gas-phase dissociative ionization e⁻ + MoCpCl(CO)3 → MoCl(CO)3 + Cp⁺ + 2 e⁻; PBE0-D3(BJ)//ωB97X-D3(BJ) (remark: not checked against measurements); reaction threshold energy from thermochemistry at 0 K: 11.54 eV
gas-phase reaction e + IrI(CO)₃ → CO⁺ + IrI(CO)₂ + 2e; ωB97M-V//ωB97X-D3(BJ) (remark: not checked against measurements); reaction threshold energy from thermochemistry at 0 K: 15.82 eV
gas-phase dissociative electron attachment e⁻ + Te(SiMe3)Cl → TeCl⁻ + SiMe3; r²SCAN-D4//ωB97X-D3(BJ) (remark: not checked against measurements); reaction threshold energy from thermochemistry at 0 K: 0.47 eV
gas-phase electron-impact dissociative ionization e + IrOBr₂ → IrBr₂⁺ + O + 2e; ωB97M-V//ωB97X-D3(BJ) (remark: not checked against measurements; a ground state's spin is unsure); reaction threshold energy from thermochemistry at 0 K: 13.80 eV
the gas-phase dissociative ionization e⁻ + Se(NH2)2 → Se(NH2) + NH2⁺ + 2 e⁻; PBE0-D3(BJ)//ωB97X-D3(BJ) (remark: not checked against measurements); reaction threshold energy from thermochemistry at 0 K: 13.35 eV
gas-phase reaction e + Rh(CO)(NH₃) → CO⁺ + Rh(NH₃) + 2e; ωB97M-V//ωB97X-D3(BJ) (remark: not checked against measurements); reaction threshold energy from thermochemistry at 0 K: 16.58 eV
the gas-phase dissociative ionization e⁻ + GeCp(OH) → GeCp⁺ + OH + 2 e⁻; ωB97M-V//ωB97X-D3(BJ) (remark: not checked against measurements); reaction threshold energy from thermochemistry at 0 K: 9.29 eV
gas-phase reaction e + Mo(CO)(PH₃) → CO⁺ + Mo(PH₃) + 2e; ωB97M-V//ωB97X-D3(BJ) (remark: not checked against measurements; a ground state's spin is unsure; a species has a lower, rearranged form; the neutral has a lower form); reaction threshold energy from thermochemistry at 0 K: 15.39 eV
gas-phase EI fragmentation pathway AlF(NH₂) + e⁻ → Al(NH₂) + F⁺ + 2e⁻; ωB97M-V//ωB97X-D3(BJ) (remark: not checked against measurements); reaction threshold energy from thermochemistry at 0 K: 22.16 eV
dissociative attachment process e + InCl(NH₃) → Cl⁻ + In(NH₃) in the gas phase; PBE0-D3(BJ)//ωB97X-D3(BJ) (remark: not checked against measurements); reaction threshold energy from thermochemistry at 0 K: 0.99 eV
gas-phase dissociative electron attachment e⁻ + Nb(NtBu)Cl → Nb(NtBu) + Cl⁻; r²SCAN-D4//ωB97X-D3(BJ) (remark: not checked against measurements); reaction threshold energy from thermochemistry at 0 K: 1.16 eV
gas-phase EI fragmentation pathway TaH₂ + e⁻ → TaH + H⁺ + 2e⁻; r²SCAN-D4//ωB97X-D3(BJ) (remark: not checked against measurements; a ground state's spin is unsure); reaction threshold energy from thermochemistry at 0 K: 16.51 eV
InCl₃⁻ + NH₃⁺ ion-pair channel of gas-phase InCl₃(NH₃) under electron impact; B2GP-PLYP-D3(BJ)//ωB97X-D3(BJ) (remark: not checked against measurements); reaction threshold energy from thermochemistry at 0 K: 8.87 eV
the gas-phase dissociative electron attachment e⁻ + TaO2I → TaO2⁻ + I; CCSD(T)//ωB97X-D3(BJ) (remark: not checked against measurements); reaction threshold energy from thermochemistry at 0 K: 0.74 eV
gas-phase ion-pair formation e⁻ + MgCpH → MgH⁺ + Cp⁻ + e⁻; CCSD(T)//ωB97X-D3(BJ) (remark: not checked against measurements); reaction threshold energy from thermochemistry at 0 K: 8.85 eV
gas-phase dissociative electron attachment e⁻ + MgCl(NHMe) → MgCl⁻ + NHMe; CCSD(T)//ωB97X-D3(BJ) (remark: not checked against measurements); reaction threshold energy from thermochemistry at 0 K: 1.62 eV